{"compound": "tetragonal zircon BiVO4", "space_group": "I41/amd", "system": "Si substituting for Bi, 1 in 6", "method": "HSE06", "remark": "doubtful", "calculated maximum bandgap in the neighbourhood of the Fermi energy [eV]": 2.551}
{"compound": "Cu2Ir", "space_group": "P-3m1", "method": "r2SCAN", "calculated E_gap [eV]": 0.00}
{"compound": "zinc blende ZnS", "system": "point defect Re_Zn, 1/16 substitution", "method": "vdW-DF", "total spin moment per cell [μB]": 1, "largest on-site spin moment [μB]": 0.629}
{"compound": "Pb2CGe(11-20) slab", "space_group": "R3m", "system": "film thickness 6.1 Å", "method": "PBEsol", "DOS within ~0.2 eV of E_F [states/eV per atom]": 0.328}
{"compound": "Ga2ZnMn", "space_group": "P4/mmm", "system": "point defect Fe_Mn, 1/8 substitution", "method": "MACE-MPA-0 (machine-learned potential)", "substitution energy [eV]": 0.43}
{"compound": "Al7Ag5", "space_group": "Pm", "method": "MS-B86bl", "DOS within ~0.4 eV of E_F [states/eV per atom]": 0.286}
{"compound": "SnPbS2", "space_group": "Pmmm", "system": "As substituting for S (next to 2 Pb and 4 Sn), 1 in 12", "method": "PBEsol", "substitution energy [eV]": 1.15}
{"compound": "LiCs2Sb", "space_group": "Cmcm", "method": "PBEsol", "compression modulus [GPa]": 13}
{"compound": "Ga2Ta3Zr(110) slab", "space_group": "Fmm2", "system": "film thickness 6.7 Å", "method": "AM05", "remark": "doubtful: it includes the strain energy of another functional's geometry", "surface energy per unit area [J m⁻²]": 2.47}
{"compound": "ScHCl", "space_group": "R-3m", "system": "two-dimensional (2D) nanosheet, 2L", "method": "r2SCAN+D3(BJ)", "cleavage energy E_cl [J m⁻²]": 0.30}
{"compound": "Cd2Mg2S3Se", "space_group": "Cmmm", "method": "optB88-vdW", "calculated energy separation between the highest filled and lowest empty states [eV]": 0.000}
{"compound": "tricalcium silicate", "space_group": "P6_3mc", "system": "point defect Ge_Si, 1/4 substitution", "method": "DSH", "calculated maximum bandgap in the neighbourhood of the Fermi energy [eV]": 6.026, "calculated energy separation between the highest filled and lowest empty states [eV]": 6.026}
{"compound": "NaCl-type scandium arsenide(001) slab", "system": "film thickness 16.2 Å", "method": "r2SCAN", "mean distance to the closest neighbouring atom [angstrom]": 2.707, "vertical distance between the film's topmost and bottommost nuclei [angstrom]": 13.86, "minimum distance between any two atoms [angstrom]": 2.645}
{"compound": "μ-Ni7Ta6(10-11) slab", "system": "film thickness 4.1 Å", "method": "EAM (force field)", "surface energy per unit area [J m⁻²]": 2.35}
{"compound": "Zn3Hg2SeTe4(11-20) slab", "space_group": "R3m", "system": "film thickness 8.7 Å", "method": "HSE06", "EA [eV]": 3.85}
{"compound": "HgCd3S2Te2(11-20) slab", "space_group": "P3m1", "system": "film thickness 8.7 Å", "method": "r2SCAN+D3(BJ)", "IP [eV]": 5.65}
{"compound": "AgCuGa4", "space_group": "P4/mmm", "method": "EV93", "DOS within ~0.2 eV of E_F [states/eV per atom]": 0.288}
{"compound": "Al8Cu2MoW", "space_group": "P312", "system": "point defect B_i^0, 36-atom host supercell", "method": "r2SCAN+SOC", "DOS within ~0.4 eV of E_F [states/eV per atom]": 0.457}
{"compound": "MgTi2Ir2", "system": "(101) film, about 11 Å thick (on the ordered crystal's own axes), with Co for the outermost Ir", "method": "r2SCAN", "DOS within ~0.2 eV of E_F [states/eV per atom]": 0.718}
{"compound": "zinc blende beryllium sulfide", "system": "point defect Si_S, 1/27 substitution", "method": "r2SCAN", "unit-cell edge length a [angstrom]": 4.882, "average nearest-neighbor distance at the 4-coordinate dopant site [angstrom]": 2.254, "atomic volume change ΔΩ/Ω_0 [%]": 0.846}
{"compound": "KRb4F5(110) slab", "space_group": "I4/m", "system": "film thickness 12.4 Å", "method": "r2SCAN", "calculated E_gap [eV]": 5.46}
{"compound": "Y4Ag2InGa", "space_group": "R-3m", "system": "neutral Ga-on-Y antisite (14-fold site), 32-atom cell", "method": "PBEsol", "DOS within ~0.4 eV of E_F [states/eV per atom]": 0.733}
{"compound": "InAu2Zr3", "space_group": "P4/mmm", "method": "r2SCAN", "DOS within ~0.4 eV of E_F [states/eV per atom]": 0.860}
{"compound": "AlLuMgO4", "space_group": "R3m", "method": "SevenNet-l3i5 (machine-learned potential)", "single-crystal elastic constant C44 [GPa]": 82.00, "Poisson's ratio ν_H in the Hill approximation": 0.300, "speed of sound (longitudinal, polycrystalline) [km s⁻¹]": 6.519, "polycrystalline transverse sound velocity [km s⁻¹]": 3.482, "elastic Debye temperature θ_D [K]": 510.3}